{"compound": "TaNbC2", "space_group": "R-3m", "system": "neutral C vacancy (next to 6 Nb), 32-atom cell, from the pure elements", "method": "PET-OMat-S (machine-learned potential)", "defect formation energy [eV]": -0.15}
{"compound": "C2 Nb1 Zr1", "space_group": "R-3m", "system": "neutral native carbon interstitial, 28-atom cell, from the pure elements", "method": "DFT-r2SCAN", "defect formation energy [eV]": 4.14}
{"compound": "4H-SnS2", "space_group": "P63mc", "system": "neutral S vacancy (site 2 of 2), 24-atom cell, S-rich", "method": "optB88-vdW", "defect formation energy [eV]": 1.39}
{"compound": "Al1 Ga5 N3 P3", "space_group": "P3m1", "system": "neutral gallium-on-aluminum antisite, 48-atom cell, from the pure elements", "method": "DFT-PBEsol", "defect formation energy [eV]": 1.48}
{"compound": "Ti2AlCu", "space_group": "P4/mmm", "system": "neutral H interstitial, 32-atom cell, from the pure elements", "method": "DFT (LDA)", "remark": "doubtful: it includes the strain energy of another functional's geometry", "defect formation energy [eV]": -0.75}
{"compound": "Hf2 Ni1 Si8 Ti1", "space_group": "Pm", "system": "neutral native hafnium interstitial, 24-atom cell, from the pure elements", "method": "PET-OMat-S (machine-learned potential)", "defect formation energy [eV]": 2.08}
{"compound": "Co", "space_group": "Fm-3m", "system": "neutral Co interstitial, 27-atom cell, from the pure elements", "method": "DFT-PBEsol", "remark": "doubtful", "defect formation energy [eV]": 5.19}
{"compound": "C6 Si5 Zr1", "space_group": "R3", "system": "neutral silicon monovacancy (site 3 of 3), 24-atom cell, from the pure elements", "method": "DFT-PBE", "defect formation energy [eV]": 7.41}